Simulation summary

Crystal, System, Method, Remark, Result
(10-10)-oriented LaCl3 surface, "top La atom (originally bonded to 8 Cl) carrying 2 HCOO (the surface has 2 Cl fewer), cell area 1.96 nm²", r2SCAN+rVV10, -, La Bader charge 2.20 e; net Bader charge of all ligands -1.48 e; outward shift of the La atom -0.07 Å; shortest La–surface bond length 2.90 Å; number of remaining La–surface bonds 6
lanthanum on titanium's site in a stack of monoclinic HfO2(010) sandwiched between TiN(001) electrodes with 7.5 more oxygen atoms per nm², "electrode surface layer at interface 1, local coordination 5×N + 1×O, areal concentration 9.4×10¹³ cm⁻²", HSE06, one site in one model, Bader charge on La 2.01 e